Calculated properties

Calculations on thermal ALD of Ni on Ni(111) from Ni(CH2CHCH2)2, then O2 (doses: 10 Pa for 2 s then 100 Pa for 10 s, with 5 s purges) with a mean-field microkinetic model on r2SCAN+rVV10//rev-vdW-DF2 (worse than guessing on published processes) (remark: this model missed its lab check; the growth of metal is probably false, as such processes give oxides; the model has no sink for the precursor's carbon, so any that stays limits growth; saturation is unsure, as dense layers rebuild the surface; self-limited growth, with solid NiO favoured) yield a net areal density of Ni atoms added per cycle at 200 °C of 2.1 atoms/nm².